r²SCAN+U run on Mg2FeNbO6 [R3] finished: basal-plane hole effective mass = 3.4 mₑ, hole eff. mass (c direction) = 9.4 mₑ
r²SCAN run on Sc6Ru5Pt [Cmmm] finished: number of electrons in occupied 3d states per Sc atom = 1.8, normalized first moment of the occupied Sc 3d projected density of states about E_F = -1.91 eV, number of electrons in occupied 4d states per Ru atom = 7.6, normalized first moment of the occupied Ru 4d projected density of states about E_F = -1.68 eV, number of electrons in occupied 5d states per Pt atom = 8.9, normalized first moment of the occupied Pt 5d projected density of states about E_F = -3.76 eV
r²SCAN run on LaMgCoAl2 [P4/mmm, tetragonal] finished: number of electrons in occupied 5d states per La atom = 2.7, normalized first moment of the occupied La 5d projected density of states about E_F = -2.15 eV, number of electrons in occupied 4f states per La atom = 0.1, normalized first moment of the occupied La 4f projected density of states about E_F = -1.57 eV, number of electrons in occupied 3d states per Co atom = 8.2, normalized first moment of the occupied Co 3d projected density of states about E_F = -2.18 eV
HSE run on Ag2CuCoF6 [P2_1/c, monoclinic] finished: largest magnitude of the magnetisation integrated over one Co-centred atomic sphere = 2.63 μ_B, largest magnitude of the magnetisation integrated over one Cu-centred atomic sphere = 0.82 μ_B
r²SCAN run on MgGa3Al2 [Cmmm] finished: volume per atom = 17 Å³ per atom
r²SCAN run on CaRhGa2 [Pnma, orthorhombic] finished: Bader partial charge averaged over Ca sites = 1.36 e, Bader partial charge averaged over Rh sites = -1.20 e, Bader partial charge averaged over Ga sites = -0.08 e
r²SCAN run on La2Pt3InGe4 [P-4m2, tetragonal] finished: total DOS at the Fermi energy calculated with SOC = 0.31 per eV per atom
r²SCAN+U run on Cu2FeSbO6 [P1, triclinic] finished: distance to the convex hull = 73 meV atom⁻¹, density ρ = 6.27 g/cc, DFT+SOC formation energy = -1.265 eV per atom
r²SCAN run on TlMn(SeO4)2 [C2/m, monoclinic] finished: heat of formation = -1.0 eV per atom
r²SCAN run on AgPu2O8 [C2/m] finished: electron effective mass for density of states calculations = 1.4 mₑ, 300 K effective density of conduction-band states N_C = 3.9e+19 cm^-3, energy offset of the next same-spin conduction band = 0.92 eV, hole effective mass = 3.6 mₑ, hole density-of-states effective mass = 6.1 mₑ, VB effective density of states at 300 K = 3.8e+20 cm^-3
r²SCAN run on Gd2Si4CN6 [P2_1/c, monoclinic] finished: effective electron mass at 2° to the a direction = 7.4 mₑ, electron effective mass along b = 12 mₑ
r²SCAN+rVV10 run on KAgScTe3 [P2_1/m, monoclinic] finished: Bader partial charge averaged over K sites = 0.80 e, Bader partial charge averaged over Ag sites = 0.05 e, Bader partial charge averaged over Sc sites = 1.67 e, Bader partial charge averaged over Te sites = -0.84 e